Calculated properties

Calculations on an O atom (neighbours Ga at 1.87 Å (which has 4 O), Ga at 1.92 Å (4 O), In at 2.11 Å (5 O); 2.56 Å from the defect) at an O vacancy (charge +2; the missing O was bonded to 2 In and 2 Ga; nearest metals Ga at 2.2 Å, In at 2.3 Å, Ga at 2.3 Å, In at 2.7 Å and Zn at 3.0 Å) in InGaZnO4 (amorphous) with DFT-r2SCAN (remark: not checked against measurements; a learned potential made the glass; includes a lasting rearrangement of the glass; without the cell's charged background, about 0.2 eV higher per unit of positive charge; with the core hole its sign may differ) yield an O 1s XPS binding energy shift (initial-state approximation) referenced to the mean of all O sites in the defect-free film of 0.76 eV and an initial-state ΔBE(O 1s) vs. the same atom without the defect of 0.82 eV.